DFT results

[r2SCAN] ZnInON (space group Pmc2_1): electron occupation of the 3d subshell per zinc atom = 9.9, occupied Zn 3d band centre relative to the VBM = -5.16 eV, electron occupation of the 5s subshell per indium atom = 0.7, occupied In 5s band centre relative to the VBM = -5.56 eV, electron occupation of the 5p subshell per indium atom = 0.9, occupied In 5p band centre relative to the VBM = -3.52 eV